Calculations on Sc5InN6 in P2/m with RPBE yield a hole conductivity effective mass (directional harmonic mean) of 0.443 mₑ. With DFT (PBE), we obtain for PbGe2SiS5 in Cm (keeping the PbGe2SiSe5 lattice) a hole conductivity effective mass (directional harmonic mean) of 0.633 mₑ. With DFT-LDA, we obtain for SnSi5C6 in P3m1 a hole conductivity effective mass (directional harmonic mean) of 0.618 mₑ. Calculations on Mg3Zn2Cd3Se8 in Pm with DFT-LDA yield a hole conductivity effective mass (directional harmonic mean) of 0.296 mₑ. With PW91, we obtain for Li2TaAsO6 in R3 a hole conductivity effective mass (directional harmonic mean) of 2.432 mₑ. With DFT (PBEsol), we obtain for Al4PAsSb2 in Cm (on the lattice of Ga4PAsSb2) (remark: doubtful) a hole conductivity effective mass (directional harmonic mean) of 0.230 mₑ. With DFT (PBEsol), we obtain for MgGeSb2 in Pna21 (-0.5% biaxial strain in the (001) plane) a hole conductivity effective mass (directional harmonic mean) of 0.098 mₑ, an energy difference ΔE with respect to the unstrained lattice of 0.430 meV per atom and an average in-plane stress (tensile positive) of -0.416 GPa. With WC, we obtain for Ag2VNbO6 in Fm-3m a hole conductivity effective mass (directional harmonic mean) of 1.589 mₑ. Calculations on SiO2 in Cc (ε_[010] = +1%, uniaxial) with DFT (PBE) (remark: doubtful) yield a hole conductivity effective mass (directional harmonic mean) of 2.801 mₑ. With PBE+D3(BJ), we obtain for InGaAlP3 in P3m1 a hole conductivity effective mass (directional harmonic mean) of 0.280 mₑ. Calculations on Sb2PClI2 in Pmc2_1 (keeping the Sb2AsClI2 lattice) with PBE+D3(BJ) yield a hole conductivity effective mass (directional harmonic mean) of 0.871 mₑ. Calculations on BaSrSn2S6 in Imm2 with DFT (r2SCAN) (remark: doubtful: the gap is so narrow that the bands may be inverted) yield a hole conductivity effective mass (directional harmonic mean) of 0.896 mₑ. With LAK, we obtain for In2AlP2As in P3m1 a hole conductivity effective mass (directional harmonic mean) of 0.256 mₑ. With DFT (PBEsol), we obtain for Ag2TaNbO6 in R3 (+3.6% biaxial strain parallel to (0001)) (remark: doubtful) a hole conductivity effective mass (directional harmonic mean) of 2.862 mₑ. Calculations on Cu2ScGaO4 in P-3m1 with DFT (PBE) (remark: doubtful) yield a hole conductivity effective mass (directional harmonic mean) of 1.307 mₑ and an elastic stiffness constant C33 of 391.4 GPa. Calculations on a 2D form of AuCl with WC yield a hole conductivity effective mass (directional harmonic mean) of 0.548 mₑ. Calculations on ordered WS1.5Se0.5 in P3m1 (ε_[11-20] = +1%, uniaxial) with PBE+D3(BJ) yield a hole conductivity effective mass (directional harmonic mean) of 0.662 mₑ, an energy difference ΔE with respect to the unstrained lattice of 1.194 meV per atom and a uniaxial stress (tension positive) of 2.199 GPa. With DFT-LDA, we obtain for In2GaAlO6 in Cm (+1% biaxial strain parallel to (001)) (remark: doubtful) a hole conductivity effective mass (directional harmonic mean) of 1.905 mₑ. With DFT-LDA, we obtain for ordered Mg0.5Zn0.5O in R3m (+2.4% biaxial strain parallel to (0001)) (remark: doubtful) a hole conductivity effective mass (directional harmonic mean) of 0.707 mₑ. Calculations on ordered In0.125Ga0.875Se in P3m1 (shear strain of +1.2% between the [1-100] and [0001] directions) with r²SCAN+rVV10 yield a hole conductivity effective mass (directional harmonic mean) of 0.307 mₑ. Calculations on BaMgC2O6 in R-3c (at 12 GPa) with DFT (PBEsol) yield a hole conductivity effective mass (directional harmonic mean) of 2.034 mₑ. With DFT (PBEsol), we obtain for ordered Sn0.125Si0.375Ge0.5 in P-43m (remark: doubtful: the gap is so narrow that the bands may be inverted) a hole conductivity effective mass (directional harmonic mean) of 0.113 mₑ. With PBE+D3(BJ), we obtain for 2H-AlP (keeping the GaP lattice) a hole conductivity effective mass (directional harmonic mean) of 0.448 mₑ. Calculations on Tl2Te5 in I4/m with SCAN yield a hole conductivity effective mass (directional harmonic mean) of 0.272 mₑ.